Relaxed structures from a DFT study of interstitial H near the interface of ZrO2/SiO2 on Si(001)

They can include metastable forms and reference structures, such as a clean host or a free molecule. Learned potentials proposed many of the starting structures, and made any amorphous part.

A periodic cell (H5O130Si122Zr33, charge -1), relaxed in r2SCAN:
290
Lattice="10.8885 0 0 0 10.8885 0 1.0815 -0.3679 38.1182" pbc="T T T"
O 2.855 2.738 0.192
Si 4.035 3.864 0.307
O 8.312 8.122 0.251
Si 9.459 9.275 0.298
Si 1.591 1.739 0.445
Si 1.999 7.044 0.399
Si 4.099 9.388 0.438
Si 7.197 6.974 0.527
Si 7.514 1.803 0.585
Si 9.186 3.586 0.628
Si 2.827 0.056 1.636
Si 0.243 8.151 1.568
Si 8.484 0.031 1.743
Si 5.678 2.789 1.672
Si 3.031 5.469 1.747
Si 8.31 5.389 1.824
Si 5.63 8.202 1.77
Si 0.101 2.771 1.882
Si 4.274 1.385 2.995
Si 9.785 6.801 3.023
Si 1.53 9.537 3.022
Si 1.561 4.166 3.095
Si 7.032 9.583 3.07
Si 9.783 1.304 3.223
Si 6.927 4.108 3.183
Si 4.34 6.812 3.155
Si 5.628 0.036 4.408
Si 2.929 2.745 4.397
Si 2.911 8.198 4.412
Si 8.403 8.175 4.391
Si 0.258 -0.045 4.516
Si 8.348 2.715 4.468
Si 0.215 5.498 4.466
Si 5.645 5.475 4.557
Si 1.607 1.381 5.811
Si 6.979 1.372 5.808
Si 4.25 4.089 5.824
Si 9.732 4.101 5.8
Si 7.057 6.845 5.828
Si 1.567 6.855 5.808
Si 9.734 9.507 5.818
Si 4.284 9.552 5.788
Si 8.361 0.006 7.138
Si 2.95 0.027 7.184
Si 0.214 2.737 7.155
Si 5.634 2.739 7.163
Si 2.91 5.481 7.158
Si 8.392 5.46 7.188
Si 0.203 8.169 7.188
Si 5.661 8.2 7.162
Si 4.312 1.389 8.549
Si 9.715 1.372 8.501
Si 1.56 4.126 8.515
Si 6.995 4.093 8.522
Si 4.293 6.819 8.518
Si 1.568 9.539 8.524
Si 7.027 9.556 8.528
Si 9.742 6.818 8.562
Si 5.693 0.033 9.893
Si 11.054 -0.01 9.855
Si 8.343 2.718 9.876
Si 2.954 2.796 9.86
Si 5.647 5.457 9.889
Si 11.096 5.453 9.909
Si 2.949 8.191 9.882
Si 8.365 8.187 9.904
Si 1.56 1.394 11.097
Si 9.677 4.098 11.22
Si 1.582 6.831 11.244
Si 4.355 9.544 11.225
Si 7.022 1.369 11.313
Si 4.314 4.115 11.3
Si 6.987 6.827 11.253
Si 9.702 9.548 11.293
Si 2.97 0.102 12.422
Si 11.053 2.669 12.453
Si 2.962 5.525 12.632
Si 8.338 5.475 12.608
Si 11.106 8.184 12.604
Si 8.323 -0.028 12.723
Si 5.675 2.74 12.687
Si 5.678 8.189 12.665
Si 1.518 4.055 13.73
Si 1.671 9.622 13.757
Si 9.779 1.34 13.948
Si 4.274 1.326 13.963
Si 9.73 6.833 13.967
Si 7.01 4.131 14.059
Si 4.252 6.92 14.083
Si 6.997 9.494 14.189
Si 2.612 2.536 15.09
Si 10.937 5.199 15.105
Si 0.552 0.195 15.173
Si 8.724 2.979 15.22
Si 3.273 8.781 15.238
Si 5.087 10.412 15.271
Si 5.845 5.764 15.357
Si 8.236 7.862 15.502
O 1.56 1.4 15.626
O 9.842 4.098 15.693
O 7.054 6.776 15.782
H 0.842 5.826 16.183
O 3.034 3.383 16.406
O 8.174 2.201 16.541
O 11.172 10.234 16.548
H 5.359 -0.046 16.672
O 2.471 8.651 16.687
O 5.127 5.4 16.766
O 8.892 8.117 16.985
Si 1.261 9.362 17.535
O 6.47 3.532 17.938
Si 2.571 3.415 17.964
O 10.003 5.932 18.011
Si 7.869 2.72 18.052
O 1.057 4.029 18.08
Si 5.319 4.644 18.181
Si 9.771 7.521 18.235
O 11.219 8.241 18.221
O 2.618 1.91 18.51
O 9.23 3.493 18.512
O 3.821 4.205 18.659
Si 10.493 4.525 18.683
O 1.928 10.285 18.668
O 7.511 1.483 18.99
O 5.944 5.575 19.338
Si 2.043 0.783 19.502
O 9.021 7.786 19.663
O 11.446 1.297 19.928
O 6.664 10.106 20.03
O 10.736 4.766 20.246
Si 7.554 0.556 20.309
O 9.146 0.258 20.535
O 2.976 0.592 20.79
Si 6.391 5.226 20.867
Si 10.415 1.043 21.134
O 7.845 4.57 21.094
Si 9.213 8.043 21.266
Zr 5.945 8.871 21.408
O 5.299 4.181 21.493
O 6.383 6.698 21.553
O 10.401 8.997 21.616
O 7.073 1.265 21.663
O 3.256 5.769 21.721
O 4.087 8.233 21.75
Zr 9.73 4.484 21.887
O 10.032 2.418 21.964
O 9.353 6.632 22.109
O 7.881 8.628 22.079
O 2.848 3.166 22.162
Si 3.894 4.379 22.241
O 1.535 7.661 22.247
O 11.153 0.31 22.387
Si 3.033 7.208 22.413
Zr 3.108 1.022 22.734
O 5.309 10.35 22.652
O 11.323 4.817 23.215
Zr 0.707 9.215 23.205
Zr 7.601 6.735 23.385
O 2.603 9.963 23.355
H 6.581 2.915 23.523
Zr 6.591 1.013 23.583
O 4.679 1.848 23.745
O 1.665 1.827 23.86
O 3.873 4.606 23.896
O 6.487 5.16 23.924
O 8.878 4.864 23.962
Zr 10.487 1.514 24.081
O 3.383 7.25 24.082
O 5.896 7.727 24.08
O 8.522 1.843 24.222
Zr 1.89 3.833 24.244
Zr 4.443 9.304 24.317
Zr 10.436 6.009 24.832
O 11.48 7.823 24.788
O 8.754 7.466 24.884
O 10.733 10.573 24.855
Zr 7.506 3.623 25.026
O 6.233 10.212 24.979
Zr 5.03 5.999 25.063
O 3.7 0.226 25.331
O 11.009 3.097 25.357
O 1.39 5.468 25.572
O 6.565 1.694 25.699
Zr 4.54 2.2 25.854
O 2.714 3.044 26.029
O 5.589 4.054 25.995
Zr 2.142 7.302 26.157
O 3.74 8.698 26.208
O 6.671 6.337 26.454
O 3.752 5.996 26.634
O 8.627 9.76 26.617
O 9.777 5.984 26.713
Zr 6.842 -0.194 26.841
Zr 8.299 7.597 26.895
Zr 10.541 10.407 26.928
O 1.496 0.779 27.076
O 7.954 3.705 27.053
O 1.301 9.111 27.054
Zr 3.056 10.433 27.116
O 9.944 1.453 27.161
Zr 0.946 2.732 27.254
O 4.736 0.887 27.533
O 6.502 8.864 27.721
Zr 6.501 4.886 27.953
O 1.861 6.826 28.212
O 9.983 7.941 28.157
O 10.395 3.924 28.347
O 7.29 1.099 28.367
Zr 8.875 2.492 28.527
O 4.903 3.645 28.546
O 2.244 3.745 28.49
Zr 3.368 5.451 28.64
O 8.02 6.171 28.673
Zr 9.956 5.868 28.893
O 5.195 6.395 29.005
O 10.615 10.327 29.05
O 2.824 9.594 29.095
Zr 0.841 8.506 29.166
Zr 5.603 1.856 29.352
Zr 5.782 8.316 29.546
O 0.862 1.874 29.571
O 7.275 3.45 29.579
O 5.415 10.492 29.878
O 3.709 1.49 30.065
O 11.037 6.957 30.315
Zr 2.328 2.946 30.39
O 9.221 1.859 30.471
O 2.887 5.098 30.556
O 7.39 8.186 30.578
Zr 3.613 10.345 30.736
Zr 10.858 0.487 30.778
O 9.534 4.648 30.947
O 4.469 8.472 31.142
O 0.929 9.374 31.089
O 5.823 2.495 31.442
Zr 7.902 3.234 31.568
O 1.935 0.877 31.828
O 1.039 3.691 31.881
Si 7.688 8.41 32.147
Si 10.562 4.509 32.172
O 3.493 3.374 32.287
O 7.072 4.942 32.284
Zr 11.149 7.895 32.348
O 9.153 7.873 32.447
O 9.852 0.073 32.504
O 2.409 7.218 32.468
O 7.42 9.957 32.52
Si 4.822 2.591 32.718
Zr 2.507 5.183 32.656
O 11.207 5.829 32.833
O 7.788 1.712 32.857
O 3.181 9.84 32.939
O 6.507 7.588 32.992
Si 8.375 0.243 33.13
O 4.25 1.115 33.121
Si 2.73 0.484 33.204
O 4.733 5.932 33.2
Zr 4.077 7.964 33.184
O 9.765 3.6 33.3
Si 6.379 5.935 33.312
O 5.435 3.307 34.059
O 11.199 8.726 34.171
O 1.914 0.786 34.535
O 2.399 5.202 34.639
O 7.19 5.822 34.73
O 8.23 0.059 34.761
Si 9.978 3.442 34.943
O 3.398 7.613 35.06
O 11.499 2.887 35.31
O 8.788 2.507 35.484
O 9.636 4.908 35.528
O 9.25 7.466 35.478
O 3.478 2.547 35.563
Si 5.104 2.801 35.58
Si 10.746 8.138 35.588
Si 1.947 1.961 35.654
Si 8.482 6.054 35.69
Si 2.42 6.45 35.659
Si 7.801 1.243 35.766
O 6.189 1.577 35.758
O 11.808 6.984 35.987
O 5.43 3.814 36.827
O 10.791 9.233 36.827
O 1.859 1.268 37.125
O 2.855 5.87 37.126
O 7.853 5.996 37.194
O 8.152 0.774 37.27
H 5.83 9.589 37.346
H 10.768 3.652 37.429
O 4.099 7.882 38.091

A periodic cell (H5O130Si122Zr33, charge -1), relaxed in r2SCAN:
290
Lattice="10.8885 0 0 0 10.8885 0 1.0815 -0.3679 38.1182" pbc="T T T"
O 2.852 2.738 0.188
O 8.31 8.125 0.232
Si 4.038 3.858 0.302
Si 9.461 9.274 0.275
Si 1.592 1.737 0.445
Si 2 7.046 0.392
Si 4.096 9.392 0.44
Si 7.196 6.978 0.514
Si 7.512 1.804 0.587
Si 9.182 3.588 0.63
Si 2.825 0.059 1.642
Si 0.24 8.153 1.56
Si 8.488 0.029 1.735
Si 5.676 2.788 1.676
Si 3.033 5.469 1.74
Si 8.304 5.394 1.821
Si 5.63 8.204 1.765
Si 0.1 2.773 1.88
Si 4.27 1.389 3.002
Si 9.78 6.807 3.021
Si 1.523 9.539 3.023
Si 1.56 4.171 3.093
Si 7.031 9.586 3.067
Si 9.779 1.306 3.222
Si 6.922 4.115 3.185
Si 4.337 6.816 3.153
Si 5.627 0.04 4.41
Si 2.925 2.752 4.402
Si 2.907 8.202 4.414
Si 8.399 8.181 4.394
Si 0.252 -0.04 4.521
Si 8.344 2.72 4.47
Si 0.211 5.503 4.465
Si 5.64 5.481 4.562
Si 1.6 1.388 5.817
Si 6.973 1.379 5.813
Si 4.243 4.097 5.832
Si 9.728 4.108 5.804
Si 1.561 6.861 5.812
Si 7.051 6.853 5.834
Si 9.727 9.514 5.825
Si 4.279 9.558 5.792
Si 8.354 0.015 7.147
Si 2.945 0.036 7.191
Si 0.207 2.746 7.164
Si 5.628 2.747 7.171
Si 2.901 5.489 7.169
Si 8.386 5.468 7.195
Si 5.655 8.209 7.17
Si 11.086 8.176 7.195
Si 9.706 1.383 8.512
Si 1.55 4.136 8.529
Si 6.988 4.104 8.531
Si 4.285 6.83 8.528
Si 1.56 9.549 8.532
Si 7.017 9.568 8.541
Si 4.303 1.399 8.561
Si 9.735 6.828 8.574
Si 5.684 0.048 9.909
Si 11.046 0 9.865
Si 8.335 2.731 9.89
Si 2.943 2.807 9.876
Si 5.639 5.468 9.9
Si 11.084 5.463 9.928
Si 2.94 8.203 9.893
Si 8.357 8.198 9.917
Si 1.545 1.406 11.114
Si 9.661 4.111 11.245
Si 4.342 9.559 11.24
Si 7.013 1.388 11.332
Si 4.306 4.129 11.315
Si 1.574 6.845 11.258
Si 6.978 6.838 11.267
Si 9.693 9.562 11.307
Si 2.956 0.117 12.44
Si 11.037 2.678 12.477
Si 2.955 5.542 12.647
Si 8.318 5.488 12.638
Si 11.096 8.198 12.62
Si 8.316 -0.012 12.739
Si 5.668 2.763 12.711
Si 5.668 8.203 12.676
Si 1.508 4.07 13.741
Si 1.654 9.639 13.778
Si 4.263 1.344 13.976
Si 9.758 1.356 13.984
Si 9.719 6.848 13.987
Si 6.981 4.161 14.107
Si 4.244 6.942 14.098
Si 6.988 9.508 14.199
Si 2.603 2.556 15.106
Si 10.93 5.212 15.12
Si 0.542 0.212 15.201
Si 3.265 8.801 15.249
Si 8.702 3.003 15.254
Si 5.079 10.43 15.28
Si 5.817 5.81 15.42
Si 8.233 7.887 15.522
O 1.55 1.422 15.636
O 9.836 4.112 15.716
O 7.053 6.802 15.816
H 0.852 5.833 16.189
O 3.007 3.392 16.433
O 8.142 2.255 16.59
O 11.192 10.272 16.592
H 5.353 -0.031 16.682
O 2.478 8.669 16.705
O 5.068 5.528 16.834
O 8.904 8.171 16.992
Si 1.284 9.39 17.568
O 6.434 3.678 17.909
Si 2.54 3.425 17.991
O 10.016 5.983 17.98
Si 7.802 2.833 18.073
O 1.009 4.005 18.107
Si 5.248 4.735 18.243
Si 9.776 7.569 18.249
O 11.231 8.279 18.248
O 2.667 1.931 18.569
O 9.163 3.587 18.559
O 3.745 4.274 18.671
Si 10.465 4.581 18.683
O 1.989 10.297 18.695
O 7.396 1.662 19.07
Si 2.1 0.786 19.549
O 5.818 5.613 19.455
O 9.02 7.809 19.668
O 0.615 1.305 19.948
O 6.685 10.175 19.894
O 10.677 4.855 20.244
Si 7.564 0.606 20.267
O 9.165 0.316 20.364
O 2.998 0.569 20.865
Si 6.214 5.357 21.038
Si 10.402 1.053 21.079
O 6.734 7.028 21.15
O 5.238 3.973 21.311
Si 9.206 8.091 21.277
Zr 6.093 8.925 21.301
O 7.702 4.764 21.479
O 10.504 8.953 21.485
O 7.143 1.16 21.716
O 3.27 5.673 21.735
O 10.021 2.438 21.893
Zr 9.714 4.491 21.895
O 4.278 8.147 22.01
O 7.97 8.877 22.099
O 2.858 3.087 22.223
Si 3.952 4.272 22.222
O 9.372 6.7 22.174
O 1.647 7.657 22.185
O 11.013 0.272 22.367
H 5.656 5.801 22.431
Si 3.099 7.113 22.442
O 5.26 10.382 22.645
Zr 3.247 0.969 22.809
Zr 0.726 9.178 23.121
O 11.341 4.813 23.152
Zr 7.502 6.48 23.228
O 2.602 9.923 23.337
Zr 6.619 0.816 23.611
O 4.947 1.959 23.684
O 1.657 1.743 23.814
O 3.939 4.497 23.9
Zr 10.476 1.478 24.023
O 8.936 4.756 23.962
O 8.466 1.905 24.101
O 3.365 7.119 24.121
O 5.924 7.53 24.129
Zr 1.88 3.786 24.181
O 6.583 4.893 24.164
Zr 4.483 9.128 24.176
O 11.46 7.811 24.71
Zr 10.41 6.008 24.751
O 8.637 7.309 24.813
O 10.686 10.559 24.827
O 6.275 10.088 24.936
Zr 5.056 5.87 25.117
O 3.755 0.286 25.165
Zr 7.63 3.523 25.21
O 11.011 3.055 25.306
O 1.375 5.444 25.515
O 6.626 1.628 25.644
Zr 4.56 2.202 25.799
O 2.726 3.008 25.968
Zr 2.135 7.266 26.088
O 3.725 8.709 26.09
O 5.623 3.946 26.2
O 6.641 6.277 26.547
O 3.746 5.974 26.639
O 8.605 9.715 26.584
O 9.782 5.964 26.664
Zr 6.827 -0.251 26.839
Zr 8.287 7.522 26.809
Zr 10.524 10.364 26.886
O 1.491 0.757 27.002
O 1.307 9.096 26.974
Zr 3.066 10.434 26.98
O 9.933 1.427 27.132
O 8.041 3.719 27.122
Zr 0.955 2.709 27.203
O 4.729 0.883 27.469
O 6.45 8.843 27.695
Zr 6.5 4.872 28.078
O 10.007 7.937 28.077
O 1.843 6.803 28.162
O 7.296 1.08 28.334
O 10.43 3.893 28.323
O 2.27 3.714 28.436
Zr 8.937 2.435 28.574
Zr 3.359 5.442 28.639
O 4.895 3.666 28.733
O 8.064 6.142 28.697
Zr 9.997 5.86 28.833
O 5.193 6.383 29.029
O 2.852 9.6 28.975
O 10.633 10.313 29.024
Zr 0.861 8.495 29.095
Zr 5.61 1.814 29.372
Zr 5.772 8.327 29.538
O 0.868 1.854 29.55
O 7.318 3.393 29.594
O 5.395 10.484 29.861
O 3.704 1.461 30.052
O 11.034 6.972 30.269
Zr 2.342 2.941 30.353
O 9.246 1.797 30.494
O 2.792 5.111 30.527
O 7.394 8.216 30.549
Zr 3.548 10.315 30.679
Zr 10.896 0.45 30.768
O 9.572 4.587 30.931
O 1.032 9.356 31.033
O 4.432 8.463 31.105
O 5.872 2.418 31.455
Zr 7.937 3.202 31.59
O 1.949 0.859 31.815
O 1.075 3.635 31.902
Si 7.713 8.395 32.119
O 3.561 3.394 32.207
Si 10.598 4.47 32.158
O 7.076 4.909 32.266
Zr 11.179 7.877 32.299
O 9.178 7.848 32.396
O 9.892 0.008 32.491
O 2.424 7.203 32.459
O 7.45 9.933 32.535
Zr 2.536 5.165 32.647
Si 4.845 2.577 32.705
O 11.237 5.812 32.783
O 7.855 1.683 32.876
O 6.524 7.564 32.947
O 3.196 9.833 32.926
Si 8.425 0.205 33.14
O 4.242 1.13 33.142
Si 2.74 0.473 33.197
O 4.743 5.922 33.178
Zr 4.086 7.96 33.167
O 9.784 3.594 33.301
Si 6.39 5.918 33.288
O 5.443 3.303 34.048
O 11.208 8.696 34.132
O 1.914 0.776 34.523
O 2.409 5.191 34.627
O 7.201 5.813 34.706
O 8.278 0.036 34.772
Si 9.993 3.435 34.945
O 3.411 7.601 35.039
O 11.514 2.882 35.311
O 8.805 2.497 35.483
O 9.643 4.902 35.523
O 9.256 7.458 35.451
Si 1.958 1.946 35.649
O 3.49 2.53 35.555
Si 5.118 2.783 35.568
Si 2.429 6.443 35.645
Si 10.754 8.128 35.559
O 6.208 1.56 35.727
Si 8.488 6.049 35.675
Si 7.822 1.23 35.759
O 11.816 6.976 35.965
O 5.444 3.79 36.819
O 10.797 9.222 36.8
O 1.868 1.254 37.12
O 2.864 5.873 37.115
O 7.854 6.001 37.177
O 8.15 0.774 37.272
H 5.825 9.599 37.35
H 10.764 3.653 37.429
O 4.096 7.888 38.086

A periodic cell (H5O130Si122Zr33, charge -1), relaxed in r2SCAN:
290
Lattice="10.8885 0 0 0 10.8885 0 1.0815 -0.3679 38.1182" pbc="T T T"
O 2.855 2.726 0.192
Si 4.035 3.852 0.316
O 8.311 8.113 0.251
Si 9.459 9.265 0.301
Si 1.59 1.729 0.444
Si 1.995 7.03 0.4
Si 4.095 9.375 0.445
Si 7.196 6.966 0.529
Si 7.51 1.793 0.59
Si 9.18 3.573 0.635
Si 2.819 0.043 1.639
Si 0.237 8.134 1.572
Si 8.477 0.016 1.746
Si 5.672 2.771 1.68
Si 8.301 5.375 1.829
Si 3.022 5.453 1.751
Si 5.624 8.187 1.774
Si 0.096 2.754 1.884
Si 4.265 1.368 3.002
Si 9.777 6.785 3.028
Si 1.522 9.52 3.025
Si 1.553 4.148 3.101
Si 7.025 9.566 3.075
Si 9.775 1.288 3.225
Si 6.919 4.093 3.189
Si 4.332 6.796 3.159
Si 5.617 0.016 4.413
Si 2.918 2.725 4.404
Si 2.901 8.179 4.416
Si 8.392 8.156 4.397
Si 8.338 2.696 4.473
Si 0.203 5.478 4.471
Si 0.246 10.824 4.519
Si 5.633 5.455 4.562
Si 1.593 1.359 5.817
Si 6.968 1.351 5.813
Si 4.238 4.069 5.831
Si 9.72 4.08 5.807
Si 1.556 6.835 5.813
Si 7.044 6.824 5.833
Si 4.272 9.531 5.794
Si 9.723 9.487 5.824
Si 8.348 -0.017 7.143
Si 2.934 0.002 7.19
Si 5.62 2.717 7.169
Si 11.086 2.712 7.162
Si 8.375 5.436 7.194
Si 2.894 5.458 7.164
Si 11.077 8.146 7.194
Si 5.645 8.175 7.168
Si 9.698 1.347 8.51
Si 1.544 4.101 8.52
Si 6.981 4.068 8.532
Si 4.278 6.792 8.525
Si 1.551 9.513 8.533
Si 7.012 9.531 8.532
Si 4.295 1.365 8.553
Si 9.726 6.794 8.567
Si 5.676 0.009 9.893
Si 11.035 -0.037 9.864
Si 8.326 2.691 9.89
Si 2.933 2.77 9.867
Si 5.628 5.427 9.9
Si 11.074 5.424 9.913
Si 2.929 8.159 9.89
Si 8.345 8.157 9.91
Si 1.536 1.371 11.106
Si 9.661 4.072 11.235
Si 1.56 6.794 11.25
Si 4.339 9.519 11.221
Si 6.998 1.342 11.321
Si 4.294 4.083 11.311
Si 6.972 6.794 11.262
Si 9.679 9.518 11.3
Si 2.955 0.075 12.415
Si 11.035 2.645 12.474
Si 8.314 5.437 12.628
Si 2.933 5.483 12.642
Si 11.08 8.147 12.606
Si 8.296 -0.058 12.728
Si 5.649 2.706 12.704
Si 5.658 8.163 12.661
Si 1.649 9.594 13.735
Si 1.505 4.012 13.772
Si 4.244 1.287 13.974
Si 9.741 1.317 13.955
Si 9.71 6.798 13.981
Si 6.982 4.093 14.087
Si 4.225 6.894 14.065
Si 6.971 9.462 14.193
Si 0.512 0.151 15.146
Si 2.586 2.474 15.135
Si 10.911 5.163 15.127
Si 3.237 8.743 15.222
Si 8.693 2.938 15.264
Si 5.056 10.369 15.276
Si 5.806 5.745 15.354
Si 8.208 7.829 15.505
O 1.523 1.337 15.652
O 9.816 4.061 15.717
O 7.024 6.745 15.776
H 0.818 5.794 16.201
O 3.032 3.271 16.472
O 11.09 10.142 16.479
O 8.16 2.168 16.6
H 5.325 -0.091 16.678
O 2.412 8.586 16.655
O 5.055 5.421 16.758
O 8.848 8.08 16.995
Si 1.199 9.315 17.484
O 6.482 3.617 17.893
Si 2.572 3.371 18.029
O 9.98 5.896 18.001
Si 7.834 2.743 18.091
O 1.05 3.985 18.101
Si 5.294 4.679 18.175
Si 9.733 7.483 18.238
O 11.179 8.209 18.22
O 9.219 3.471 18.556
O 1.867 10.302 18.55
O 2.642 1.905 18.673
O 3.814 4.212 18.676
Si 10.488 4.503 18.692
O 7.364 1.589 19.09
O 5.922 5.626 19.323
Si 1.925 0.724 19.501
O 8.98 7.739 19.666
O 11.328 1.282 19.84
O 6.576 10.138 20.05
O 10.747 4.8 20.245
Si 7.498 0.569 20.333
O 9.088 0.22 20.387
Si 6.407 5.279 20.839
O 2.62 0.35 20.884
Si 10.31 1.028 21.057
O 7.859 4.624 21.065
Si 9.236 8.044 21.256
H 4.628 1.633 21.42
O 5.348 4.236 21.501
O 6.408 6.741 21.547
Zr 5.981 8.89 21.452
O 10.473 8.956 21.515
O 3.308 5.817 21.72
O 7.211 1.178 21.788
O 9.978 2.437 21.857
Zr 9.733 4.497 21.87
O 4.124 8.284 21.88
O 9.363 6.647 22.132
O 7.919 8.661 22.085
O 2.879 3.228 22.172
Si 3.943 4.421 22.238
O 1.551 7.67 22.265
O 10.92 0.284 22.367
Si 3.044 7.227 22.451
Zr 3.318 1.074 22.587
O 5.294 10.402 22.705
O 11.315 4.819 23.195
Zr 0.732 9.277 23.161
Zr 7.615 6.709 23.398
O 2.61 9.967 23.41
Zr 6.598 0.93 23.665
O 1.619 1.856 23.691
O 4.949 2.053 23.842
O 3.891 4.649 23.895
O 6.498 5.085 23.932
Zr 10.481 1.58 23.984
O 8.884 4.926 24.001
O 8.441 2.09 24.104
O 3.377 7.257 24.124
O 5.901 7.7 24.079
Zr 1.908 3.813 24.178
Zr 4.407 9.297 24.29
O 10.697 -0.216 24.844
Zr 10.471 6.064 24.795
O 11.485 7.892 24.769
O 8.753 7.513 24.87
O 6.303 10.192 24.988
Zr 7.557 3.678 25.146
Zr 5.048 5.998 25.069
O 3.787 0.296 25.297
O 11.029 3.11 25.328
O 1.408 5.508 25.539
O 6.662 1.71 25.731
Zr 4.583 2.245 25.892
O 2.738 3.046 25.969
O 5.631 4.072 26.063
Zr 2.149 7.335 26.128
O 3.757 8.742 26.205
O 6.718 6.333 26.445
O 3.774 6.031 26.635
O 8.647 9.802 26.645
O 9.813 6.039 26.691
Zr 6.848 -0.178 26.879
Zr 8.329 7.629 26.879
Zr 10.565 10.463 26.898
O 1.318 9.156 27.033
O 1.526 0.822 27.055
O 8.037 3.79 27.069
Zr 3.083 10.476 27.082
O 9.97 1.507 27.176
Zr 0.962 2.772 27.205
O 4.784 0.891 27.545
O 6.522 8.866 27.725
Zr 6.519 4.94 28.007
O 1.866 6.854 28.194
O 10.007 7.976 28.153
O 10.442 3.966 28.34
O 7.335 1.139 28.381
O 2.289 3.756 28.452
Zr 8.937 2.526 28.572
O 4.936 3.657 28.575
Zr 3.365 5.482 28.625
O 8.054 6.208 28.68
Zr 9.995 5.912 28.873
O 5.216 6.407 29.004
O 10.645 10.366 29.042
Zr 0.862 8.55 29.146
O 2.85 9.64 29.063
Zr 5.641 1.879 29.37
O 0.875 1.909 29.577
O 7.316 3.485 29.586
Zr 5.802 8.341 29.553
O 5.444 10.504 29.886
O 3.738 1.511 30.064
O 11.061 6.997 30.305
Zr 2.355 2.971 30.369
O 9.249 1.881 30.494
O 2.88 5.127 30.536
O 7.407 8.203 30.583
Zr 3.626 10.364 30.722
Zr 10.896 0.505 30.781
O 9.563 4.662 30.944
O 4.47 8.484 31.13
O 0.974 9.401 31.079
O 5.861 2.512 31.452
Zr 7.934 3.26 31.588
O 1.966 0.898 31.821
O 1.071 3.704 31.882
Si 10.592 4.524 32.167
Si 7.711 8.429 32.15
O 3.532 3.408 32.26
O 7.091 4.968 32.282
Zr 11.173 7.918 32.336
O 9.175 7.891 32.444
O 9.88 0.081 32.5
O 2.427 7.241 32.468
O 7.444 9.978 32.517
Zr 2.531 5.204 32.647
Si 4.846 2.619 32.717
O 11.232 5.85 32.82
O 7.823 1.731 32.866
O 3.211 9.865 32.937
O 6.526 7.611 32.995
Si 8.405 0.257 33.131
O 4.27 1.148 33.127
Si 2.756 0.507 33.2
O 4.75 5.954 33.189
Zr 4.092 7.987 33.186
O 9.787 3.62 33.296
Si 6.394 5.959 33.31
O 5.448 3.334 34.063
O 11.213 8.736 34.168
O 1.928 0.802 34.526
O 2.418 5.21 34.628
O 7.2 5.836 34.729
O 8.258 0.067 34.759
Si 9.995 3.454 34.941
O 3.414 7.619 35.058
O 11.516 2.901 35.309
O 8.806 2.516 35.481
O 9.648 4.919 35.525
O 9.26 7.474 35.476
O 3.492 2.555 35.562
Si 5.119 2.81 35.58
Si 10.758 8.144 35.584
O 6.206 1.586 35.742
Si 1.961 1.97 35.653
Si 8.493 6.063 35.69
Si 2.433 6.454 35.654
Si 7.818 1.253 35.761
O 11.82 6.988 35.976
O 5.44 3.809 36.839
O 10.8 9.228 36.832
O 1.865 1.268 37.118
O 2.86 5.865 37.119
O 7.859 5.995 37.191
O 8.157 0.78 37.265
H 10.758 3.637 37.433
H 5.826 9.577 37.353
O 4.093 7.87 38.097
